Simulation summary

compound & space group & case & method & remark & result \\
\hline
NbMo$_{3}$S$_{6}$Se$_{2}$ & Pm & As incorporated on the Se sublattice (next to 1 Mo and 2 Nb), 1/4 substitution & GFN1-xTB (tight binding) & - & electronic density of states near the Fermi level (within about 0.4 eV) 0.457 states/eV per atom \\
TeSO$_{4}$ & Cc & neutral missing O atom (site 4 of 4), pure-element reservoirs, 24-atom supercell & DFT-r2SCAN & - & E$_{form}$ 2.69 eV \\
MgCd$_{5}$Te$_{6}$ & P2 & neutral Mg interstitial, pure-element reservoirs, 24-atom supercell & DFT-r2SCAN & doubtful & E$_{form}$ 1.88 eV \\
BaPd$_{6}$Ge$_{4}$ & P-6m2 & In incorporated on the Ge sublattice (9-fold site), 1/12 substitution & AM05 & - & electronic density of states near the Fermi level (within about 0.4 eV) 0.424 states/eV per atom \\
RhPd$_{4}$Pt$_{4}$ & Cm & - & DFT-HSE06 & - & mean atomic volume 14.8 Å³ per atom \\
La$_{2}$SiO$_{5}$ & P2$_{1}$/c & Nb incorporated on the Si sublattice, 1/4 substitution & vdW-DF & doubtful: it includes the strain energy of another functional's geometry & substitution energy 1.74 eV \\
Ni$_{2}$Cu$_{3}$Al$_{3}$ & P-62m & Ga incorporated on the Al sublattice, 1/9 substitution & DFT (LDA) & - & electronic density of states near the Fermi level (within about 0.4 eV) 0.295 states/eV per atom \\
Pt$_{3}$Au$_{2}$Cu$_{4}$ & C2/m & - & DFT (LDA) & doubtful: it includes the strain energy of another functional's geometry & E$_{form}$ -0.06 eV per atom \\
(10-10) TaCrN surface & P31m & slab thickness = 17.5 Å & DFT-HSE06 & doubtful: it includes the strain energy of another functional's geometry & E$_{surf}$ 2.63 J m⁻² \\
(001) perovskite YVO$_{3}$ surface & Pnma & slab thickness = 7.8 Å & DFT-r2SCAN & - & E$_{surf}$ 1.65 J m⁻² \\
(110) half-Heusler ZrNiBi surface & - & slab thickness = 8.8 Å & r2SCAN+rVV10 & - & electronic density of states near the Fermi level (within about 0.2 eV) 0.474 states/eV per atom \\
La$_{2}$RuPt$_{3}$P$_{4}$ & P-4m2 & neutral missing La atom, supercell of 30 atoms & DFT-PBEsol & - & electronic density of states near the Fermi level (within about 0.4 eV) 0.523 states/eV per atom \\
(11-20) Y$_{2}$PTe surface & R-3m & slab thickness = 4.1 Å & DFT-PBEsol & doubtful & electronic density of states near the Fermi level (within about 0.2 eV) 0.816 states/eV per atom \\
(10-10) ZrCoC surface & P-62m & slab thickness = 10.3 Å & DFT-r2SCAN & - & mean nearest-neighbour distance 2.221 Å; geometric slab thickness excluding atomic radii 9.481 Å; minimum interatomic distance 2.085 Å \\
Ag$_{4}$Ga$_{4}$Se$_{3}$S$_{5}$ & P1 & - & DFT-HSE06 & - & m$_{e}$* 0.16 m0 \\
MgSc$_{2}$MoO$_{6}$ & R3 & - & DFT-HSE06 & - & calculated largest E$_{g}$ near the Fermi energy 2.406 eV; calculated gap between the highest occupied and lowest unoccupied levels 1.638 eV; largest atomic spin magnetic moment 1.247 μ_B \\
RbZnP & P-6m2 & Se incorporated on the P sublattice, 1/12 substitution & PBEsol+D3(BJ) & doubtful: it includes the strain energy of another functional's geometry & substitution energy -0.28 eV \\
tau-MnAl & P4/mmm & Fe incorporated on the Al sublattice, 1/16 substitution & DFT-HSE06 & - & electronic density of states near the Fermi level (within about 0.4 eV) 0.388 states/eV per atom; spin polarisation in the vicinity of the Fermi level -38.36 %; largest atomic spin magnetic moment 3.705 μ_B \\
Pt$_{2}$Ni$_{12}$Si$_{7}$ & P-6 & neutral missing Pt atom (site 2 of 2), supercell of 42 atoms & r2SCAN+rVV10+SOC & - & electronic density of states near the Fermi level (within about 0.4 eV) 0.426 states/eV per atom \\
(100) Cs$_{2}$N$_{3}$Br surface & P4/mbm & slab thickness = 9.4 Å & HSEsol & - & VBM depth below vacuum 5.74 eV \\
ZrSn3S7Se & Pm & sheet, 1 layer & HISS & - & calculated minimum direct band gap 2.077 eV; harmonic mean of the directional hole effective masses 0.333 m0 \\
Li$_{4}$Si$_{2}$SeS$_{5}$ & Cm & - & PET-OMAD-S (machine-learned potential) & - & mean atomic volume 19.8 Å³ per atom \\
(001) Pd$_{7}$Cu$_{4}$In surface & P-1 & slab thickness = 19.8 Å & r2SCAN+SOC & - & electronic density of states near the Fermi level (within about 0.2 eV) 0.425 states/eV per atom \\
(100) NbVB surface & I4/mmm & slab thickness = 9.9 Å & DFT (LDA) & - & work function φ 4.24 eV \\